DFT results

## Au on Si's site near the interface of pseudomorphic Si0.75Ge0.25 on Si(001), 2.0 Å deep on the Si side of interface 1, 4 Si bonds at the site
TASK results
remark: one site in one model; one charge is only metastable
thermodynamic charge-state transition energy (+2/+1) from the valence band top of Si₀.₇₅Ge₀.₂₅: -0.39 eV
thermodynamic charge-state transition energy (+1/0) from the valence band top of Si₀.₇₅Ge₀.₂₅: -0.05 eV
thermodynamic charge-state transition energy (-1/-2) from the valence band top of Si₀.₇₅Ge₀.₂₅: 0.82 eV

## molybdenum (110) (clean starting surface, added bromine coverage 10.7 nm⁻²), recoil ejection of Br from the surface, 2.502 eV Br recoil perpendicular to and away from the surface, outermost site, 1 Br–Mo surface bond, cell area 0.84 nm², 0 K, one run
r2SCAN molecular dynamics results
remark: the fragment may still share charge with the slab where its flight was stopped
local moment μ_Br (within atomic spheres, t = 23.08 fs): 0.00 μB
local moment μ_Br (within atomic spheres, t = 43.15 fs): 0.00 μB
local moment μ_Br (within atomic spheres, t = 69.83 fs): 0.00 μB
local moment μ_Br (within atomic spheres, t = 100.22 fs): 0.00 μB
local moment μ_Br (within atomic spheres, t = 128.87 fs): 0.00 μB
local moment μ_Br (within atomic spheres, t = 164.87 fs): 0.31 μB

## O diffusion along the (21-31) twin boundary in hcp Ru
RPBE results
remark: the same calculation in r2SCAN missed its lab check
ΔE for moving the solute from its most stable bulk Ru site to the segregation site (negative = downhill): -1.95 eV

## Ge(100)-(2×1), with one OH and one H on each dimer, and every OH on the same side of the row, after replacing 0.8 OH per nm² by Cl, 1.28 nm² cell
r2SCAN+rVV10 results
q_Ge from Bader analysis before modification, averaged over surface Ge that will bond to 1 added Cl: 0.65 e
Q_Bader (mean, after modification) of surface Ge bonded to 1 added Cl: 0.45 e
initial mean bond distance to back-bonded Ge neighbors, intact bonds, for surface Ge that takes up 1 added Cl: 2.469 Å
average length of the unbroken Ge–Ge back bonds after surface modification, for surface Ge atoms with 1 added Cl attached: 2.467 Å